Compound & Space group & Theory & Remark & Mixing energy relative to SrN and SrP in the C2/m structure [meV atom⁻¹] \\
\hline
Sr₄P₃N & Cm, No. 8 & r²SCAN+SOC & doubtful: the cell and its end members may not have kept one structure & 14.41 \\